Computed values

Cu3Au-type Cu<sub>3</sub>Pd; DFT (PBE) (remark: doubtful); density of states at the Fermi level: 0.454 states/eV per atom; average Fermi velocity: 6.046 10⁵ m/s
tetragonal CuTh<sub>2</sub> [I4/mcm]; DFT-LDA; D(E) averaged from about 0.2 eV below to about 0.2 eV above E<sub>F</sub>: 1.170 states/eV per atom